Simulation summary

Task: estimate the PBEsol result for a (001)-oriented Pt$_2$Co surface (space group Cmcm) (9.5 Å slab).
Answer: specific surface energy 2.49 J/m2

Q: What does PBEsol give for a (001)-oriented SnZrO$_4$ surface (space group C2/c) (7.6 Å slab)?
A: The specific surface energy is 1.13 J/m2.

Q: What does HSE06 give for a (100)-oriented HfTlSe$_2$Cl surface (space group P2$_1$/m) (8.2 Å slab)?
A: The specific surface energy is 0.11 J/m2.

Q: What does PBEsol give for the (001) surface of Ir8Pd (space group I4/mmm) (7.7 Å film)?
A: The specific surface energy is 3.15 J/m2.

Task: estimate the r2SCAN result for a (100)-oriented barite-type CrBaO$_4$ surface (13.5 Å slab).
Answer: specific surface energy 0.55 J/m2

Task: estimate the HSE06 result for the (10-11) surface of Co5Te6 (space group R-3) (10.8 Å film) (remark: doubtful: it includes the strain energy of another functional's geometry).
Answer: specific surface energy 0.68 J/m2

Q: What does HSE12 give for a (010)-oriented ordered InAs$_{0.4}$Sb$_{0.6}$ surface (space group Cm) (6.7 Å slab) (remark: doubtful: it includes the strain energy of another functional's geometry)?
A: The specific surface energy is 0.50 J/m2.

Task: estimate the PET-OMat-S (machine-learned potential) result for the (110) surface of TaW (space group Fd-3m) (9.1 Å film).
Answer: specific surface energy 2.70 J/m2

Task: estimate the Stillinger-Weber (force field) result for a (100)-oriented Zn$_6$S$_5$Se surface (space group C2) (5.7 Å slab).
Answer: specific surface energy 1.16 J/m2

Task: estimate the HSEsol result for a (101)-oriented Ir$_2$BaAs$_2$ surface (space group I4/mmm) (15.4 Å slab) (remark: doubtful: it includes the strain energy of another functional's geometry).
Answer: specific surface energy 0.96 J/m2

Q: What does r2SCAN+SOC give for the (010) surface of SrSn2Te3 (space group C2/m) (13.7 Å film)?
A: The specific surface energy is 0.41 J/m2.

Q: What does MACE-MPA-0 (machine-learned potential) give for a (100)-oriented Zn$_7$Ir$_3$ surface (space group C2/m) (13.3 Å slab)?
A: The specific surface energy is 1.51 J/m2.

Task: estimate the r2SCAN result for a (100)-oriented MgRb$_2$Cl$_2$Br$_2$ surface (space group I4/mmm) (5.0 Å slab).
Answer: specific surface energy 0.20 J/m2

Q: What does MEAM (force field) give for the (100) surface of Pt3Ni (space group I4/mmm) (3.8 Å film)?
A: The specific surface energy is 2.14 J/m2.

Task: estimate the r2SCAN result for a (001)-oriented In$_8$Mg surface (space group I4/mmm) (7.3 Å slab).
Answer: specific surface energy 0.32 J/m2

Task: estimate the r2SCAN result for a (0001)-oriented Co$_2$Rh$_7$ surface (space group P$\bar{3}$1m) (12.8 Å slab) (remark: not the ground state).
Answer: specific surface energy 1.75 J/m2

Q: What does r2SCAN+D3(BJ)+SOC give for the (010) surface of Ga4P3Sb (space group Cm) (4.0 Å film) (remark: doubtful: it includes the strain energy of another functional's geometry)?
A: The specific surface energy is 0.69 J/m2.

Q: What does PET-MAD-S 1.6 (machine-learned potential) give for a (100)-oriented ordered Ga$_{0.2}$Al$_{0.8}$Sb surface (space group I$\bar{4}$m2) (6.5 Å slab)?
A: The specific surface energy is 0.66 J/m2.

Q: What does PET-OMat-S (machine-learned potential) give for the (10-10) surface of HfCrP (space group P-62m) (5.7 Å film)?
A: The specific surface energy is 2.15 J/m2.

Q: What does r2SCAN give for a (101)-oriented alpha″-Fe$_8$N surface (16.5 Å slab)?
A: The specific surface energy is 2.53 J/m2.

Q: What does HISS give for a (0001)-oriented InPd$_3$ surface (space group P6$_3$/mmc) (15.9 Å slab) (remark: doubtful: it includes the strain energy of another functional's geometry)?
A: The specific surface energy is 1.23 J/m2.

Q: What does r2SCAN+D3(BJ)-ATM+SOC give for a (100)-oriented CdAs$_2$ surface (space group P4$_1$2$_1$2) (8.4 Å slab) (remark: doubtful: it includes the strain energy of another functional's geometry)?
A: The specific surface energy is 0.74 J/m2.

Task: estimate the MACE-MPA-0 (machine-learned potential) result for the (11-20) surface of AgInTe2 (space group P3m1) (4.6 Å film).
Answer: specific surface energy 0.15 J/m2

Task: estimate the PBEsol result for a (110)-oriented AgAuZr$_2$ surface (space group P4/mmm) (4.3 Å slab).
Answer: specific surface energy 1.62 J/m2

Task: estimate the PET-OMat-S (machine-learned potential) result for the (110) surface of Ta4MoCr (space group P4/mmm) (4.5 Å film).
Answer: specific surface energy 2.38 J/m2

Task: estimate the HSE06 result for a (110)-oriented Ga$_2$CuBa$_8$ surface (space group C2/m) (10.8 Å slab) (remark: doubtful: it includes the strain energy of another functional's geometry).
Answer: specific surface energy 0.28 J/m2

Task: estimate the PET-OMat-S (machine-learned potential) result for a (001)-oriented Al$_4$NiY$_2$Si$_2$ surface (space group I4/mmm) (9.5 Å slab).
Answer: specific surface energy 0.97 J/m2

Task: estimate the PBEsol result for the (100) surface of URu2Si2 (space group I4/mmm) (8.2 Å film) (remark: not the ground state).
Answer: specific surface energy 2.46 J/m2

Q: What does AM05 give for a (10$\bar{1}$0)-oriented Ga$_4$Cu$_2$NiSr surface (space group R$\bar{3}$m) (3.6 Å slab) (remark: doubtful: it includes the strain energy of another functional's geometry)?
A: The specific surface energy is 1.27 J/m2.

Task: estimate the r2SCAN+D3(BJ) result for a (001) slab of monoclinic sodium hexafluoroscandate (16.2 Å film).
Answer: specific surface energy 0.64 J/m2

Q: What does r2SCAN+SOC give for a (010)-oriented Y$_5$TeSe$_5$ surface (space group C2/m) (8.6 Å slab) (remark: doubtful: it includes the strain energy of another functional's geometry)?
A: The specific surface energy is 0.44 J/m2.

Q: What does PBEsol give for a (001)-oriented Sn$_2$In$_5$ surface (space group C2/m) (14.7 Å slab)?
A: The specific surface energy is 0.52 J/m2.